Q: What does r²SCAN+rVV10 give for SrYScTe₄ (P2/m, monoclinic)?
A: The mean onsite force constant of the strontium atoms is 65 N/m, the mean onsite force constant of the yttrium atoms is 108 N/m, the mean onsite force constant of the scandium atoms is 86 N/m and the mean onsite force constant of the tellurium atoms is 82 N/m.

Q: What does r2SCAN give for Bi2ScInO6 (R3)?
A: The mean onsite force constant of the bismuth atoms is 182 N/m, the mean onsite force constant of the scandium atoms is 241 N/m, the mean onsite force constant of the indium atoms is 267 N/m and the mean onsite force constant of the oxygen atoms is 150 N/m.

Q: What does r2SCAN give for Li₆Zr₂O₇ (C2/c, monoclinic)?
A: The mean onsite force constant of the lithium atoms is 65 N/m, the mean onsite force constant of the zirconium atoms is 397 N/m and the mean onsite force constant of the oxygen atoms is 180 N/m.

Q: What does r2SCAN give for La₂MgO₂Se₂ (P4̄m2, tetragonal)?
A: The mean onsite force constant of the lanthanum atoms is 189 N/m, the mean onsite force constant of the magnesium atoms is 88 N/m, the mean onsite force constant of the oxygen atoms is 143 N/m and the mean onsite force constant of the selenium atoms is 79 N/m.

Q: What does r²SCAN+rVV10 give for In₂Se₅ (Cc, monoclinic)?
A: The mean onsite force constant of the indium atoms is 131 N/m and the mean onsite force constant of the selenium atoms is 109 N/m.

Q: What does r2SCAN give for Y₃CuSiSe₇ (P6₃, hexagonal)?
A: The mean onsite force constant of the yttrium atoms is 94 N/m, the mean onsite force constant of the copper atoms is 95 N/m, the mean onsite force constant of the silicon atoms is 250 N/m and the mean onsite force constant of the selenium atoms is 122 N/m.

Task: estimate the r²SCAN+rVV10 result for rock-salt HoBi.
Answer: mean onsite force constant of the holmium atoms 94 N/m and mean onsite force constant of the bismuth atoms 109 N/m

Q: What does r2SCAN give for SmVO₄ (I4₁/amd, tetragonal)?
A: The mean onsite force constant of the samarium atoms is 215 N/m, the mean onsite force constant of the vanadium atoms is 816 N/m and the mean onsite force constant of the oxygen atoms is 242 N/m.

Q: What does r2SCAN give for MgO (P6₃/mmc, hexagonal)?
A: The mean onsite force constant of the magnesium atoms is 191 N/m and the mean onsite force constant of the oxygen atoms is 199 N/m.

Task: estimate the r2SCAN result for Gd₂ZnO₄ (C2/m, monoclinic).
Answer: mean onsite force constant of the gadolinium atoms 240 N/m, mean onsite force constant of the zinc atoms 195 N/m and mean onsite force constant of the oxygen atoms 167 N/m

Task: estimate the r²SCAN+rVV10 result for SnS₂O₆F₂ (P2₁/c, monoclinic).
Answer: mean onsite force constant of the tin atoms 97 N/m, mean onsite force constant of the sulfur atoms 1279 N/m, mean onsite force constant of the oxygen atoms 393 N/m and mean onsite force constant of the fluorine atoms 207 N/m

Task: estimate the r2SCAN result for NiPtSi₂ (P2₁/m, monoclinic).
Answer: mean onsite force constant of the nickel atoms 139 N/m, mean onsite force constant of the platinum atoms 203 N/m and mean onsite force constant of the silicon atoms 164 N/m